Calculated properties

Q: What does ωB97M(2)//PBE0-D3(BJ) give for the gas-phase reaction SiCl2I2 → SiCl2I + I?
A: The reaction enthalpy at 298 K is 294.1 kJ/mol.

Task: estimate the ωB97M(2)//PBE0-D3(BJ) result for the gas-phase reaction Si(NHtBu)4 → Si(NH2)(NHtBu)3 + Me2C=CH2 (remark: not checked against measurements).
Answer: reaction enthalpy at 298 K 64.6 kJ/mol

Task: estimate the ωB97M-V//PBE0-D3(BJ) result for the gas-phase reaction CH2ICHO → CH2CHO + I.
Answer: reaction enthalpy at 298 K 185.4 kJ/mol

Task: estimate the ωB97M(2)//PBE0-D3(BJ) result for the gas-phase reaction SiH3(NiPr2) + H2O → SiH3(OH) + HNiPr2 (remark: not checked against measurements).
Answer: reaction enthalpy at 298 K -45.1 kJ/mol

Q: What does r²SCAN-D4//ωB97X-D3(BJ) give for the gas-phase reaction Al(CH3)3 + Si(OCH3)(OSiH3)3 → Al(OSi(OSiH3)3)(CH3)2 + C2H6 (second reactant: a molecular model of a methoxy group; surface modeled: silica) (remark: not checked against measurements; the new group bends back onto the metal, which a surface may not allow)?
A: The reaction enthalpy at 298 K is -225.9 kJ/mol.

Task: estimate the ωB97M-V//PBE0-D3(BJ) result for the gas-phase reaction Cu(dmap)2 + HF → CuF(dmap) + Hdmap (dmap: 1-dimethylamino-2-propoxo) (remark: not checked against measurements).
Answer: reaction enthalpy at 298 K 46.9 kJ/mol, Gibbs energy of reaction at 298 K and 1 bar 25 kJ/mol, Gibbs energy of reaction at 500 K and 1 bar 9 kJ/mol and Gibbs energy of reaction at 700 K and 1 bar -5 kJ/mol

Q: What does ωB97M-V//PBE0-D3(BJ) give for the gas-phase reaction RuF5 + SiH4 → RuHF4 + SiH3F (remark: not checked against measurements)?
A: The reaction enthalpy at 298 K is -205.8 kJ/mol, the Gibbs energy of reaction at 298 K and 1 bar is -210 kJ/mol, the Gibbs energy of reaction at 500 K and 1 bar is -213 kJ/mol and the Gibbs energy of reaction at 700 K and 1 bar is -216 kJ/mol.

Q: What does CCSD(T)//ωB97X-D3(BJ) give for the gas-phase conversion of SiHCl₃ to SiCl₃OCHO via protonolysis by HCOOH with release of H₂?
A: The reaction enthalpy at 298 K is -75.1 kJ/mol.

Task: estimate the r²SCAN-D4//ωB97X-D3(BJ) result for the gas-phase formation of Ti(SiH₃)(CH₃)Cl₂ and HCl from Ti(CH₃)Cl₃ and SiH₄ by silylation (remark: not checked against measurements).
Answer: reaction enthalpy at 298 K 194.2 kJ/mol

Q: What does ωB97M-V//PBE0-D3(BJ) give for the gas-phase reaction SbH3 + HF → SbH2F + H2 (remark: not checked against measurements)?
A: The reaction enthalpy at 298 K is -16.8 kJ/mol, the Gibbs energy of reaction at 298 K and 1 bar is -14 kJ/mol, the Gibbs energy of reaction at 500 K and 1 bar is -13 kJ/mol and the Gibbs energy of reaction at 700 K and 1 bar is -12 kJ/mol.

Q: What does CCSD(T)//ωB97X-D3(BJ) give for SiH₃N(CH₃)₂ + SiCl₄ → SiH₂ClN(CH₃)₂ + SiHCl₃ (gas-phase ligand exchange) (remark: not checked against measurements)?
A: The reaction enthalpy at 298 K is -27.8 kJ/mol.

Task: estimate the PBE0-D3(BJ) result for the gas-phase reaction TiEt4 + NH3 → TiEt3(NH2) + C2H6 (remark: not checked against measurements).
Answer: reaction enthalpy at 298 K -112.4 kJ/mol and reaction entropy at 298 K and 1 bar -3 J/(mol K)

Task: estimate the ωB97M-V//PBE0-D3(BJ) result for the gas-phase reaction BMe3 + H2O → BMe2(OH) + CH4.
Answer: reaction enthalpy at 298 K -134.8 kJ/mol, Gibbs energy of reaction at 298 K and 1 bar -131 kJ/mol, Gibbs energy of reaction at 500 K and 1 bar -129 kJ/mol and Gibbs energy of reaction at 700 K and 1 bar -126 kJ/mol

Q: What does ωB97M-V//ωB97X-D3(BJ) give for the addition channel of the gas-phase MoO₂Cl₂ + Si₂H₆ reaction leading to Mo(SiH₃O)₂Cl₂ (remark: not checked against measurements)?
A: The reaction enthalpy at 298 K is -195.8 kJ/mol, the Gibbs energy of reaction at 100 °C and 1 bar is -145.2 kJ/mol, the Gibbs energy of reaction at 200 °C and 1 bar is -129.7 kJ/mol, the Gibbs energy of reaction at 300 °C and 1 bar is -114.1 kJ/mol and the Gibbs energy of reaction at 400 °C and 1 bar is -98.4 kJ/mol.

Q: What does ωB97M-V//ωB97X-D3(BJ) give for the homogeneous gas-phase ligand-transfer reaction [Ni(allyl)(Cp)] + Si₂H₆ → [NiH(Cp)] + CH₂CHCH₂SiH₂SiH₃ (remark: not checked against measurements)?
A: The reaction enthalpy at 298 K is 92.4 kJ/mol, the Gibbs energy of reaction at 100 °C and 1 bar is 71.3 kJ/mol, the Gibbs energy of reaction at 200 °C and 1 bar is 66.1 kJ/mol, the Gibbs energy of reaction at 300 °C and 1 bar is 61.0 kJ/mol and the Gibbs energy of reaction at 400 °C and 1 bar is 56.0 kJ/mol.

Task: estimate the PBE0-D3(BJ) result for the gas-phase reaction Al(C2H5)2(EtCp) → Al(C2H5)2 + EtCp (remark: not checked against measurements).
Answer: reaction enthalpy at 298 K 322.0 kJ/mol and reaction entropy at 298 K and 1 bar 211 J/(mol K)

Q: What does r²SCAN-D4//PBE0-D3(BJ) give for the gas-phase reaction NbO(OtBu)3 → NbO(OH)(OtBu)2 + Me2C=CH2 (remark: not checked against measurements)?
A: The reaction enthalpy at 298 K is 77.8 kJ/mol.

Q: What does ωB97M-V//ωB97X-D3(BJ) give for the gas-phase reaction Al(CH3)3 + Si(NH2)4 → Al(NHSi(NH2)3)(CH3)2 + CH4 (second reactant: a molecular model of an amino group; surface modeled: silicon nitride) (remark: not checked against measurements; the new group bends back onto the metal, which a surface may not allow)?
A: The reaction enthalpy at 298 K is -157.8 kJ/mol, the Gibbs energy of reaction at 100 °C and 1 bar is -145.8 kJ/mol, the Gibbs energy of reaction at 200 °C and 1 bar is -142.5 kJ/mol, the Gibbs energy of reaction at 300 °C and 1 bar is -139.1 kJ/mol and the Gibbs energy of reaction at 400 °C and 1 bar is -135.7 kJ/mol.

Task: estimate the r²SCAN-D4//ωB97X-D3(BJ) result for CrO₂Cl₂ + BH₃ → CrH(O)₂Cl + BH₂Cl (gas-phase ligand exchange) (remark: not checked against measurements; a species has a lower, rearranged form).
Answer: reaction enthalpy at 298 K 6.6 kJ/mol

Q: What does rev-vdW-DF2//PBE0-D3(BJ) give for the gas-phase reaction CH3N(CH3)CHO → CH3N(CH2)CHO + H (remark: not checked against measurements)?
A: The reaction enthalpy at 298 K is 379.7 kJ/mol.

Task: estimate the r²SCAN-D4//PBE0-D3(BJ) result for the gas-phase reaction GeH3(NEtMe) → GeH4 + MeN=CHMe (remark: not checked against measurements).
Answer: reaction enthalpy at 298 K 63.4 kJ/mol

Task: estimate the CCSD(T)//ωB97X-D3(BJ) result for MoO₂Br₂ + SiCl₄ → MoO₂BrCl + SiBrCl₃ (gas-phase ligand exchange) (remark: not checked against measurements).
Answer: reaction enthalpy at 298 K 13.8 kJ/mol

Q: What does ωB97M(2)//PBE0-D3(BJ) give for the gas-phase reaction In(OMe)3 → InH(OMe)2 + HCHO (remark: not checked against measurements)?
A: The reaction enthalpy at 298 K is 87.2 kJ/mol.

Q: What does PBE0-D3(BJ)//ωB97X-D3(BJ) give for the gas-phase oxidative addition Ir(C2H4)Cp + HCl → IrH(C2H4)CpCl (remark: the same calculation in ωB97M-V missed its lab check on transition metals' reaction enthalpies)?
A: The reaction enthalpy at 298 K is -187.5 kJ/mol.